DFT results

According to optB88-vdW, the TiRhCoAl (110) surface (space group #99) (t<sub>film</sub> = 8.5 Å) (remark: doubtful: it includes the strain energy of another functional's geometry) has a surface energy γ of 1.74 J/m^2.

According to DFT (r2SCAN), a (11-20)-oriented surface of gray antimony (Sb) (t<sub>film</sub> = 10.9 Å) has a surface energy γ of 0.44 J/m^2.